DFT results

LAK on r²SCAN geometries predicts that an In atom (with a share of the trapped electrons; neighbours O at 2.12, 2.21, 2.24 and 2.42 Å; nearest metal In at 2.77 Å; 4.03 Å from the defect) at interstitial H (charge -1; as a hydroxyl; nearest metals Zn at 2.4 Å, Zn at 2.4 Å, Ga at 2.5 Å, In at 2.9 Å and Ga at 2.9 Å) in amorphous InGaZnO4 with a low mass density of 5.53 g cm⁻³ (remark: such values missed their lab check, which had only other elements; a learned potential made the glass; metals trap two of the electrons, and in HSE06 such forms are almost never as stable as charge +1; includes a lasting rearrangement of the glass) has a QCC C_Q for In-115 of -353 MHz and an electric field gradient asymmetry parameter of 0.14.